DFT results

1. Ba$_3$HfF$_{10}$ (space group Cmcm, orthorhombic), electron carriers: r2SCAN+SOC (remark: The electrons are so heavy that they may hop rather than move in bands, which the calculation assumes) 300 K Seebeck coefficient when doped to 1e+18 carriers per cubic centimeter -683 μV K⁻¹, 300 K Seebeck coefficient when doped to 1e+19 carriers per cubic centimeter -485 μV K⁻¹, 300 K Seebeck coefficient when doped to 1e+20 carriers per cubic centimeter -288 μV K⁻¹, 300 K Seebeck coefficient when doped to 1e+21 carriers per cubic centimeter -100 μV K⁻¹
2. SrYGa$_3$O$_7$ (space group Cmm2, orthorhombic), p-type carriers: HSE06+SOC 300 K Seebeck coefficient when doped to 1e+18 carriers per cubic centimeter 710 μV K⁻¹, 300 K Seebeck coefficient when doped to 1e+19 carriers per cubic centimeter 512 μV K⁻¹, 300 K Seebeck coefficient when doped to 1e+20 carriers per cubic centimeter 318 μV K⁻¹, 300 K Seebeck coefficient when doped to 1e+21 carriers per cubic centimeter 138 μV K⁻¹
3. Ba2MgP2 (space group Cmc21), electrons: r2SCAN+SOC 300 K Seebeck coefficient when doped to 1e+18 carriers per cubic centimeter -416 μV K⁻¹, 300 K Seebeck coefficient when doped to 1e+19 carriers per cubic centimeter -225 μV K⁻¹, 300 K Seebeck coefficient when doped to 1e+20 carriers per cubic centimeter -76 μV K⁻¹, 300 K Seebeck coefficient when doped to 1e+21 carriers per cubic centimeter -37 μV K⁻¹
4. Ca4Bi2O (space group I4/mmm), holes: r2SCAN+SOC (remark: The undoped crystal's own electrons and holes change the coefficient by 10 μV/K or more up to 10¹⁸ per cm³ at 900 K, and the second set's often at heavier doping and lower temperature too. Those values hang on the gap, and on giving electrons and holes the same relaxation time. r2SCAN usually makes a gap too narrow. HSE06 gives these bands a gap of 0.87 eV) 300 K Seebeck coefficient when doped to 1e+18 carriers per cubic centimeter 379 μV K⁻¹, 300 K Seebeck coefficient when doped to 1e+19 carriers per cubic centimeter 195 μV K⁻¹, 300 K Seebeck coefficient when doped to 1e+20 carriers per cubic centimeter 63 μV K⁻¹